[TASK on r2SCAN geometries] heavily N-doped 4H-SiC (P6_3mc) with 6.25% substitution on the Si sublattice (3.0×10²¹ cm⁻³), uncharged dopants in a regular array, each on a quasi-cubic site next to 4 carbon atoms, r2SCAN lattice as before doping, mirror-only site symmetry, SOC ignored (remark: not checked against measurements; another form is close in energy, and other methods may prefer it; the valence band edge is ill-defined): calculated mean energy of the minority-spin N p level in the gap (above the valence band edge) = 1.85 eV, calculated bottom of the minority-spin N p level in the gap (above the valence band edge) = 1.46 eV, calculated top of the minority-spin N p level in the gap (above the valence band edge) = 2.26 eV, filling of the minority-spin N p level in the gap = 0.0 %, share on N of the minority-spin N p level in the gap = 41 %
[TASK on r2SCAN geometries] heavily N-doped 4H-SiC (P6_3mc) with 2.78% substitution on the Si sublattice (1.3×10²¹ cm⁻³), uncharged dopants in a regular array, each on a quasi-cubic site next to 4 carbon atoms, r2SCAN lattice as before doping, mirror-only site symmetry, SOC ignored (remark: not checked against measurements; another form is close in energy, and other methods may prefer it; the valence band edge is ill-defined): calculated mean energy of the minority-spin N p level in the gap (above the valence band edge) = 2.24 eV, calculated bottom of the minority-spin N p level in the gap (above the valence band edge) = 2.09 eV, calculated top of the minority-spin N p level in the gap (above the valence band edge) = 2.43 eV, filling of the minority-spin N p level in the gap = 0.0 %, share on N of the minority-spin N p level in the gap = 30 %